Simulation summary

Calculations on Ru_{In} in c-indium oxide (charge +1, spin 1, on the In site with 6 O at a mean 2.18 Å, about Ci symmetry, nucleus: In with 6 O at 2.13 to 2.25 Å, 3.35 Å from the atom with the most spin, mean of 2 alike) with HSE06 yield an indium-115 quadrupole coupling constant eQV_zz/h of 139 MHz, an EFG asymmetry parameter η of 0.65 and a N↑ − N↓ in the atom's Voronoi cell of 0.000 electrons.